DFT results

Within PBEsol, GaHg2AuTe4 in No. 121 is found to have a K_0 of 48 GPa.
SnCu2MgSSe3 in No. 8 was studied in r²SCAN, where its computed lowest direct bandgap equals 0.327 eV.
Within PBEsol, ordered Cd0.2Hg0.8Se in No. 82 is found to have a K_0 of 52 GPa.
Within PBEsol, HfSe in No. 194 is found to have a basal-plane ρ_e-ph at 300 K of 24.77 micro-ohm cm, a phonon-limited resistivity along the c axis at 300 K of 23.82 micro-ohm cm, an electron-phonon coupling constant λ of 0.255 and an electron mean free path λ (300 K) of 11.41 nm.
MgCa2Se3 in No. 164 was studied in r²SCAN, where its static k value equals 13.
TiRhSn in P63/mmc was studied in r²SCAN, where its out-of-plane (c-axis) ρλ product equals 4.975 10⁻¹⁶ Ω m².
Within PBEsol, CoGe2 in Pnnm (on the lattice of IrGe2) is found to have a magnetic moment of 0.2 μB per atom.
Pd4Ag in R-3m was studied in AM05, where its density of electronic states g(E) within roughly 0.2 eV on either side of the Fermi level equals 1.629 states/eV per atom.
AlGaHgSeTe3 in No. 1 was studied in PET-OMAD-S (machine-learned potential), where its polycrystalline shear modulus in the Voigt-Reuss-Hill approximation equals 17.15 GPa, its VRH Young's modulus equals 43.19 GPa, its Poisson's ratio from the Hill-averaged bulk and shear moduli equals 0.259, its polycrystalline P-wave velocity equals 2.965 km/s, its transverse elastic wave velocity in the polycrystal equals 1.690 km/s and its Debye temperature derived from elastic moduli equals 180.0 K.
Within HSE06, Ge2SnTeS3 in No. 8 is found to have an enthalpy of mixing ΔH_mix from the C2/m end members Ge2SnTe4 and Ge2SnS4 of 19.56 meV/atom.
Nb4V2C3 in P31m was studied in SevenNet-l3i5 (machine-learned potential), where its C44 equals 64.63 GPa, its Poisson's ratio from the Hill-averaged bulk and shear moduli equals 0.335, its polycrystalline P-wave velocity equals 6.301 km/s, its transverse elastic wave velocity in the polycrystal equals 3.142 km/s and its Debye temperature derived from elastic moduli equals 442.4 K.
HgB2C8P8 in P-3m1 was studied in HSE06+D3(BJ), where its frequency of the lowest Γ-point optical mode (negative values denote imaginary frequencies) equals -55.95 1/cm.